Calculated properties

| compound | symmetry | case | theory | remark | result | lab value |
|---|---|---|---|---|---|---|
| NaBe4As3 | R-3m, rhombohedral | - | MS1 | - | theoretical smallest direct gap 2.060 eV | - |
| α-stannous sulfide | Pnma, orthorhombic | -1.5% biaxial strain parallel to (001) | GW (G0W0@r2SCAN) | - | theoretical band gap 1.35 eV | unstrained SnS (orthorhombic, Pnma): band gap 1.08 eV (single crystal, 300 K, indirect, optical absorption) |
| AuGaSe2 | I-42d, tetragonal | - | hybrid DFT (HSE06) | - | theoretical smallest direct gap 0.277 eV | - |
| SrAu2InSn | Imm2, orthorhombic | - | HSE03 | without LO-TO splitting | highest zone-center phonon frequency 170 cm⁻¹ | - |